Computed values

Mg3Zn2Sn (space group P4/mmm), neutral Mg-on-Sn antisite, 54-atom cell
functional: BLYP
DOS near EF (about ±0.4 eV): 0.363 states/eV per atom

CuIrZn6 (space group Pmm2), substitutional Li impurity at the Zn site (site 1 of 4), 1 in 24
functional: DFT (r2SCAN)
DOS near EF (about ±0.4 eV): 0.288 states/eV per atom

Pt8Au (space group I4/mmm), neutral Au-on-Pt antisite (next to 1 Au and 11 Pt), 27-atom cell
functional: r2SCAN+SOC
DOS near EF (about ±0.4 eV): 1.226 states/eV per atom

body-centered cubic Au, Cr at a substitutional site, 12.5% Cr
functional: mBEEF
DOS near EF (about ±0.4 eV): 0.338 states/eV per atom
near-EF spin polarization: 25.61 %
net μ_spin per cell: 4.343 μ_B
largest local spin magnetic moment μ_spin: 4.001 μ_B

Ru2TaTi (space group Cmmm)
functional: r2SCAN+SOC
DOS near EF (about ±0.4 eV): 0.955 states/eV per atom

AuY2Zn (space group P4/mmm), substitutional Ag impurity at the Au site, 1 in 8
functional: HSEsol
DOS near EF (about ±0.4 eV): 0.507 states/eV per atom

Ga8Mg3Sr3 (space group C2/m), substitutional Sn impurity at the Ga site (5-fold site), 1 in 16
functional: hybrid DFT (HSE06)
DOS near EF (about ±0.4 eV): 0.263 states/eV per atom

CN2NbTa2 (space group Cm)
functional: MS-B86bl
DOS near EF (about ±0.4 eV): 0.407 states/eV per atom

LaMgSn (space group P6_3/mmc)
functional: DFT (r2SCAN)
DOS near EF (about ±0.4 eV): 0.512 states/eV per atom

NbPd14Sc (space group P4/mmm), substitutional Cd impurity at the Pd site (site 2 of 5), 1 in 28
functional: DFT (r2SCAN)
DOS near EF (about ±0.4 eV): 0.861 states/eV per atom

CuPt2 (space group C2/m)
functional: DFT-PBEsol
DOS near EF (about ±0.4 eV): 0.849 states/eV per atom

Zn3Al (space group P4/mmm), neutral Zn vacancy (next to 4 Al and 8 Zn), 32-atom cell
functional: SOGGA
remark: doubtful
DOS near EF (about ±0.4 eV): 0.284 states/eV per atom

AsBiSc4Se2 (space group P2/m), neutral Se vacancy (site 2 of 2), 32-atom cell
functional: DFT (r2SCAN)
DOS near EF (about ±0.4 eV): 0.488 states/eV per atom

RbAmCO5 (space group P63/mmc), neutral O vacancy (4-fold site), 48-atom cell
functional: DFT (r2SCAN)
remark: doubtful
DOS near EF (about ±0.4 eV): 0.359 states/eV per atom
near-EF spin polarization: 100 %

InMg2Rh3 (space group P4/mmm), substitutional Sn impurity at the In site, 1 in 4
functional: LDA+SOC
DOS near EF (about ±0.4 eV): 0.490 states/eV per atom

AgCo3Pd2Sb6 (space group R-3)
functional: LDA (VWN)
DOS near EF (about ±0.4 eV): 0.654 states/eV per atom

HfS6TaZr, substitutional Br impurity at the S site (next to 1 Hf and 2 Zr) in a sheet, 1 in 18
functional: DFT (r2SCAN)
remark: doubtful: the cells may differ in a second way, such as a distortion that only some of them made, so their differences needn't come from the stated change
DOS near EF (about ±0.4 eV): 0.356 states/eV per atom

Ga2Ti5Zn (space group C2/m), substitutional Hg impurity at the Zn site, 1 in 4
functional: hybrid DFT (HSE06)
DOS near EF (about ±0.4 eV): 0.649 states/eV per atom

CoCu3Ni4 (space group P2/m), neutral Ni vacancy (next to 8 Cu and 4 Ni), 32-atom cell
functional: DFT-PBEsol
DOS near EF (about ±0.4 eV): 1.196 states/eV per atom
near-EF spin polarization: -49.98 %
net μ_spin per cell: 12.8 μ_B
largest local spin magnetic moment μ_spin: 1.734 μ_B

YNiO3 (space group Pnma), Pd substituting for Y, 1 in 8
functional: DFT (r2SCAN)
remark: doubtful: the cells may differ in a second way, such as a distortion that only some of them made, so their differences needn't come from the stated change
DOS near EF (about ±0.4 eV): 0.103 states/eV per atom
near-EF spin polarization: 84.17 %
largest local spin magnetic moment μ_spin: 1.378 μ_B

Sc2Ru6B (space group Fm-3m)
functional: PBEsol+SOC
DOS near EF (about ±0.4 eV): 1.299 states/eV per atom

NbO3Pb (space group Pm-3m)
functional: DFT (r2SCAN)
DOS near EF (about ±0.4 eV): 0.356 states/eV per atom

C2SiW (space group R3m)
functional: DFT (r2SCAN)
DOS near EF (about ±0.4 eV): 0.391 states/eV per atom

NbPt12Al3 (space group P4/mmm), Si substituting for Al (site 2 of 2), 1 in 6
functional: HISS
DOS near EF (about ±0.4 eV): 0.309 states/eV per atom

Ba2Pd3As3 (space group Immm), Ca substituting for Ba (next to 8 As and 6 Pd), 1 in 8
functional: DFT (r2SCAN)
DOS near EF (about ±0.4 eV): 0.336 states/eV per atom

GeTi2 (space group I4/mcm)
functional: DFT-PBEsol
DOS near EF (about ±0.4 eV): 0.664 states/eV per atom

BMg2Pd6 (space group Fm-3m)
functional: hybrid DFT (HSE06)
DOS near EF (about ±0.4 eV): 0.186 states/eV per atom

Co7Ge3Si3Zr4 (space group R3m), neutral Co vacancy (12-fold site), 34-atom cell
functional: hybrid DFT (HSE06)
remark: doubtful: the average over energy may be far from the value at the Fermi level itself, and can even change the other way
DOS near EF (about ±0.4 eV): 0.310 states/eV per atom

AlAu14Mg (space group P4/mmm), substitutional Cu impurity at the Au site (site 4 of 5), 1 in 28
functional: DFT (r2SCAN)
DOS near EF (about ±0.4 eV): 0.303 states/eV per atom

TiNbCo5Al (space group Pmm2), neutral Al-on-Nb antisite, 32-atom cell
functional: N12
DOS near EF (about ±0.4 eV): 0.945 states/eV per atom
near-EF spin polarization: -13.59 %
net μ_spin per cell: 2.55 μ_B
largest local spin magnetic moment μ_spin: 0.438 μ_B

Ga2Ir2La (space group I4/mmm), neutral Ga vacancy, 25-atom cell
functional: r2SCAN+SOC
DOS near EF (about ±0.4 eV): 0.513 states/eV per atom

Zr2Ta2Se7S (space group P3m1), far pair
functional: DFT (LDA)
DOS near EF (about ±0.4 eV): 0.384 states/eV per atom